DFT results

adsorbed cyclopentadiene on the Al-terminated (10-11) facet of Ni2Al3 | detailed balance with unit sticking on rev-vdW-DF2 (remark: this method missed its lab check on binding energies) | log10 k_des (s⁻¹) at 200 °C -2.6 | log10 k_des (s⁻¹) at 300 °C 1.0 | log10 k_des (s⁻¹) at 400 °C 3.5